Computed values

HSE06 on r2SCAN geometries run on amorphous phase of In-Ga-Zn-O with 2:1:2 cation stoichiometry, In atom (bonded to 5 O; 2.93 Å from the defect) at an O vacancy (charge 0; the missing O was bonded to 1 In, 1 Ga and 2 Zn; nearest metals Zn at 1.6 Å, Ga at 1.8 Å, Zn at 1.8 Å, In at 2.9 Å and Zn at 3.4 Å) (remark: such values missed their lab check, which had only other elements; a learned potential made the glass) finished: quadrupole coupling constant C_Q of ¹¹⁵In = 280 MHz
r2SCAN+rVV10 run on OH-terminated α-cristobalite SiO2(101), 4.9 single SiOH/nm², reaction O-Si(nPr)Cl2* + H → O-SiCl2* + C3H8 (ligand's removal by a hydrogen atom; following O-H* + Si(nPr)Cl3 → O-Si(nPr)Cl2* + HCl; the grafted Si is bonded to one O of the surface), 1.63 nm² cell finished: Bader charge of the reacting Si atom at the transition state = 2.66 e, Bader charge of the reacting C atom at the transition state = -0.48 e, Bader charge of the reacting H atom at the transition state = -0.01 e
LDA run on perovskite NdGaO3, stress-free, space group Pnma, pseudocubic axes a ≤ b ≤ c (remark: the same calculation in PBEsol on the r2SCAN+rVV10 structure missed its lab check) finished: clamped-ion permittivity ε∞,a = 4.72, bb component of the electronic dielectric tensor = 4.86, high-frequency dielectric constant along c = 4.86
rev-vdW-DF2 run on reaction 1/2 [Cu(iPr-amd)]2(g) + 2 Al(C2H5)3(g) → CuAl(s) + Al(iPr-amd)(C2H5)2(g) + 4 C2H4(g) + 2 H2(g), iPr-amd: N,N'-diisopropylacetamidinate (remark: this method missed its lab check, putting depositions too far uphill) finished: ΔE_elec of reaction = 0.99 eV, ΔG_rxn (200 °C, each gas at 1 bar) = -2.28 eV, ΔG_rxn (300 °C, each gas at 1 bar) = -2.85 eV, ΔG_rxn (400 °C, each gas at 1 bar) = -3.41 eV
RPBE ΔSCF on r2SCAN+rVV10 geometries run on (110) surface of molybdenum with a 2×1 superstructure of oxygen in threefold hollows at half-monolayer coverage, F atom (bonded to W; one of 4 alike) of intact adsorbed WF6, coverage 0.89 per nm² (remark: not checked against measurements) finished: F 1s binding energy shift relative to F bonded to W in gas-phase WF6 (work function of the adsorbate-free surface added) = -3.90 eV
DD-r2SCAN run on monoclinic ZrO2 (space group P21/c), Si on Zr's site, in its lowest form at each charge (remark: the supercell may bias an open shell's anisotropy; not checked against measurements) finished: algebraically smallest eigenvalue of Pij, the elastic dipole tensor, in the -1 charge state with EF at the valence-band edge (positive if the crystal expands) = -0.4 eV, median eigenvalue of Pij for q = -1 and EF = Ev (positive = lattice expansion) = 5.6 eV, largest principal value of the elastic dipole tensor in charge state -1 with the Fermi level at the VBM (positive for lattice expansion) = 8.9 eV
transition-state theory on HSE06-D3(BJ)//r2SCAN+rVV10 run on a-Ta2O5 (4.7 OH/nm²), reaction [C2H3O2]H* + Hf(NMe2)4 → [C2H3O2]Hf(NMe2)3* + HNMe2 (Hf(NMe2)4 = tetrakis(dimethylamido)hafnium) at a full inhibitor layer of acetic acid (bound by AcOH + OH* → C2H3O2* + H2O; 3.9 per nm²), less one molecule per cell,, 1.27 nm² cell, gas at 10 Pa (remark: not checked against measurements; one patch of a glass that a learned potential made; the slab has a lower form; with estimated vibrations) finished: log10 of net reaction events per site per second at 150 °C, disregarding competing reactions = 4.0, log10 of net reaction events per site per second at 250 °C, disregarding competing reactions = 2.3, log10 of net reaction events per site per second at 350 °C, disregarding competing reactions = 0.9
HSE06 on r2SCAN+rVV10 geometries run on B3-type AlN with cation-site occupancies of 8.33% Zn and 8.33% Si, stress-free, one quasi-random Al40Zn4Si4N48 cell (remark: not checked against measurements) finished: valence band edge relative to the wurtzite VBM, with levels aligned at the anions = 0.38 eV, CBM relative to wurtzite CBM (aligned at the anions) = -0.91 eV
r2SCAN run on alpha-quartz GeO2 (space group P3121), titanium-for-germanium substitution finished: number of unpaired spins in charge state +3 = 1, number of unpaired spins in charge state +2 = 0.0, number of unpaired spins in charge state +1 = 1, number of unpaired spins in charge state 0 = 0.0
ωB97M-V//r2SCAN+rVV10 run on hydroxylated monoclinic HfO2(001) surface with a bridging OH density of 7.6 nm⁻², reaction O-H* + Hf(NEtMe)4 → O-Hf(NEtMe)3* + HNEtMe (first ligand exchange), 1.06 nm² cell (remark: not checked against measurements) finished: overall reaction energy, from separated reactants to separated products = -2.16 eV, energy of reaction from isolated reactants to isolated products, at the best site identified = -3.16 eV, reaction energy from separated reactants to adsorbed products, before desorption = -3.03 eV, product desorption energy = 0.87 eV
ωB97M-V//ωB97X-D3(BJ) run on gas-phase dissociation Ti(OtBu)3⁺ → Ti(OtBu)2⁺ + OtBu (remark: not checked against measurements) finished: 0 K dissociation energy = 4.45 eV
LAK on r2SCAN geometries run on reduced-density amorphous InGaZnO4 (ρ = 5.53 g cm⁻³), In atom (bonded to 6 O at 2.15 to 2.25 Å), defect-free, quenched sample 2 (remark: such values missed their lab check, which had only other elements; a learned potential made the glass; the sign means little, as η is near 1) finished: quadrupole coupling constant C_Q of ¹¹⁵In = -123 MHz
transition-state theory on rev-vdW-DF2//r2SCAN+rVV10 run on clean Cu(111) surface, H2O adsorbed on a full inhibitor layer of pivalic acid (bound by tBuCOOH → C5H9O2* + ½ H2; 3.4 per nm²), 1.48 nm² cell (remark: r2SCAN+rVV10 missed its lab check on layers' densities and losses) finished: Arrhenius activation energy Ea,des for desorption of the intact molecule, T = 250 °C = 0.88 eV, lg(k_des/s⁻¹), molecular desorption, T = 150 °C = 6.3, lg(k_des/s⁻¹), molecular desorption, T = 250 °C = 8.3, lg(k_des/s⁻¹), molecular desorption, T = 350 °C = 9.6, lg(k_des/s⁻¹), molecular desorption, T = 450 °C = 10.6
r2SCAN-D4//ωB97X-D3(BJ) run on the gas-phase dissociative ionization e⁻ + WOF4 → WF4⁺ + O + 2 e⁻ (remark: not checked against measurements) finished: reaction threshold energy from thermochemistry at 0 K = 16.22 eV
r2SCAN + transition-state theory with a kT/h prefactor run on O vacancy near the Si(001)/SiO2 boundary (model no. 2), 1.4 Å into the Si from interface 1, total charge 0, reaction: Si-Si + HF → Si-F + H-Si (remark: one path at one site in one model; may include a change elsewhere in the stack; not checked against measurements) finished: decadic logarithm of the forward rate constant in 1/s, corrected for zero-point energy, at 125 °C = -3.6, decadic logarithm of the forward rate constant in 1/s, corrected for zero-point energy, at 400 °C = 3.4, log10 kr (s⁻¹, ZPE-corrected, T = 125 °C) = -10.2, log10 kr (s⁻¹, ZPE-corrected, T = 400 °C) = -0.5
rev-vdW-DF2 run on an adlayer of BH on Ru(0001), 1.02 nm² cell finished: electron work function at a surface coverage of 21.6 nm⁻² = 4.85 eV, q_Bader per adsorbate (average, 21.6 nm⁻²) = 0.07 e, electron work function at a surface coverage of 23.6 nm⁻² = 4.47 eV, q_Bader per adsorbate (average, 23.6 nm⁻²) = 0.01 e
r2SCAN+rVV10 run on polar orthorhombic (Pca21) Hf0.5Zr0.5O2 with Y on 6.25% of the cation sites and compensating vacancies on 1.56% of the O sites, (001) film at -3% biaxial strain, one quasi-random Hf15Zr15Y2O63 cell, single domain, axis 1 the long one and 3 along the polarization as counted from fluorite (remark: not checked against measurements; functionals disagree widely) finished: e33 = -0.63 C m⁻²
rev-vdW-DF2 run on reaction AlH3(N(CH3)3)* → AlH2(N(CH3)3)* + H* on Al-terminated γ-TiAl(110) finished: length of the breaking Al-H bond in the transition state = 2.28 Å, ν_imag of the transition state (magnitude, slab frozen) = 478 cm^-1, transition-state net Bader charge of the adsorbate = -1.54 e, zero-point energy contribution to the forward activation barrier = -0.07 eV
harmonic transition-state theory on rev-vdW-DF2 run on *SiCl2I → *SiClI + *Cl on t-MoSi2(112) (tetragonal phase, Si-terminated) (remark: this method missed its lab check on barriers; the saddle has no imaginary mode on a rigid slab) finished: log10 of the forward rate constant in s⁻¹ at 200 °C = 11.4, log10 of the forward rate constant in s⁻¹ at 300 °C = 11.6, log10 of the forward rate constant in s⁻¹ at 400 °C = 11.7, log10(k_rev/s⁻¹) at 300 °C, per site at unit coverages = 8.1
r2SCAN+rVV10 run on Sn5 cluster on Ti(0001), lowest form found, unreacted with the surface (remark: this method missed its lab check; the slab's magnetism may be an artefact) finished: −E_form per atom of the adsorbed cluster, relative to isolated adatoms (positive = stable) = 0.11 eV, energy to remove one atom from the cluster as an isolated adatom = 0.11 eV, Eb = (E_slab + n E_atom − E_cluster/slab)/n = 4.43 eV, ΔE of fission into supported clusters of size 3 and 2 = 0.01 eV
HISS + one-dimensional multiphonon theory with HSE06 coupling run on 4H-SiC, beryllium-for-carbon substitution, on the quasi-cubic site of C, net spin 1 μB at charge +3 and 0 μB at charge +2 (remark: it has rearranged away from the named sites; a lower electronic state was found; from an extrapolated curve; other routes probably dominate; such values missed their lab check badly, and real capture can be far faster) finished: σn(T = 300 K) for direct multiphonon capture of an electron at a defect of charge +3 = 1.9e-20 cm²
r2SCAN+rVV10 run on wurtzite Al0.75Sc0.25N with Y on 8.33% of the cation sites, (0001) film at 0% biaxial strain, one quasi-random Al32Sc12Y4N48 cell, single domain (remark: this method missed its lab check) finished: clamped-film piezoelectric coefficient d33,f along the film normal = 10.60 pm/V
PBE0-D3(BJ)//ωB97X-D3(BJ) run on gaseous SiF3(O2CH), name: trifluoro(formato)silane (remark: not checked against measurements) finished: IP_vert = 11.85 eV, adiabatic IP = 11.15 eV, electron affinity (adiabatic) = 0.54 eV, VDE (anion) = 2.70 eV
ωB97M-V//r2SCAN+rVV10 run on β-ZrF4 (100) surface, reaction Zr* + F* + CH4(g) → Zr(CH3)* + HF(g) at a top Zr atom (originally bonded to 6 F), 1.54 nm² cell (remark: not checked against measurements) finished: reaction energy ΔE for taking up the ligand = 2.36 eV
HSE06 run on diamond cubic Si (space group Fd-3m), substitutional selenium impurity, charge +1, spin 1/2, about Td symmetry, nucleus: Si with 4 Si at 2.35 to 2.36 Å, 3.71 Å from the atom with the most spin, mean of 12 alike finished: net unpaired spin inside the atomic Voronoi polyhedron = 0.009 electrons, local s-channel spin population (PAW-sphere projection) = 0.001 electrons, p-orbital spin population in the atom's PAW sphere = 0.001 electrons, d-orbital spin population in the atom's PAW sphere = 0.001 electrons
scalar-relativistic LDA run on isolated system of one neutral carbon atom and one neutral rubidium atom, lowest electronic state found, head-on collision, by centre-of-mass energy (remark: not checked against measurements) finished: distance of closest approach at 1000 eV = 0.3891 Å, distance of closest approach at 3000 eV = 0.2413 Å
HSE06 ΔSCF on r2SCAN geometries run on amorphous In-Ga-Zn oxide (In:Ga:Zn = 1:1:2), Ga atom (neighbours O at 1.85, 1.87 and 1.88 Å; H at 1.61 Å; nearest metal Zn at 2.85 Å; 1.61 Å from the defect) at an O vacancy holding one H (charge -1; as H on metal; the missing O was bonded to 1 Ga and 2 Zn; nearest metals Zn at 1.6 Å, Zn at 1.9 Å, Ga at 2.0 Å, Zn at 2.9 Å and Ga at 3.3 Å) (remark: not checked against measurements; a learned potential made the glass; it may ionize in a larger cell; metals trap two of the electrons, and in HSE06 such forms are almost never as stable as charge +1; without the cell's charged background, about 0.2 eV higher per unit of positive charge) finished: Ga 2p core-level binding energy shift relative to the Ga average in the defect-free film = -0.18 eV
PBEsol run on substitutional Mg on Al sites at the Σ5 (210)[001] STGB in L1₂ Al3Sc, 0.89 solute atoms per nm² (remark: not checked against measurements) finished: most-stable-site segregation energy, bulk Al3Sc same-site reference, negative when bound = -0.18 eV
r2SCAN ΔSCF on r2SCAN+rVV10 geometries run on amorphous Al2O3 with 7.2 OH per nm², N atom (bonded to 2 C and Si) of intact adsorbed SiH2(NMe2)2, coverage 0.90 per nm² (remark: not checked against measurements; one small patch, and a learned potential made the glass; the surface is metastable, as it has a lower form) finished: core-level N 1s binding-energy shift (relative to N bonded to 2 C and Si in gaseous SiH2(NMe2)2) = 0.36 eV, initial-state part of the N 1s shift (relative to N bonded to 2 C and Si in gaseous SiH2(NMe2)2) = 1.10 eV, final-state (screening) part of the N 1s shift (relative to N bonded to 2 C and Si in gaseous SiH2(NMe2)2) = -0.74 eV
r2SCAN+rVV10 run on pristine (010) facet of Pnma NiSi (smallest lattice constant b), C atom (in C4H10AlO; bonded to 3 H and C; one of 2 alike) of reacted AlMe2(OiPr) (split into C4H10AlO (on Ni and Si) and CH3 (on Si)), coverage 0.44 per nm² (remark: the thin slab distorts; the surface is metastable, as it has a lower form; other products may be lower) finished: d_C-H = 1.09 Å, d(C–C) = 1.51 Å, height h above the top non-H atom of the adsorbate-free slab = 3.2 Å
LDA run on perovskite SrHfO3 with 1 Ga for Hf and 1 Nb for Hf in 8 formula units, lowest arrangement found, stress-free, space group P-1, pseudocubic axes a ≤ b ≤ c (remark: the same calculation in r2SCAN+rVV10 missed its lab check) finished: soft TO mode frequency for E ∥ a = 184 cm^-1, frequency of the soft mode polarized along b = 184 cm^-1, soft TO mode frequency for E ∥ c = 82 cm^-1, fractional soft-mode contribution to ε_ion along a = 0.10, soft-mode share of the b-axis lattice permittivity = 0.15, fraction of the c-axis ionic permittivity due to the soft mode = 0.10
ωB97M-V//ωB97X-D3(BJ) run on product complex of the vapor-phase ligand redistribution TiF4 + Al(CH3)3 → Ti(CH3)F3 + Al(CH3)2F, singlet (remark: not checked against measurements) finished: 298 K enthalpy referenced to the isolated reactants = -133.3 kJ/mol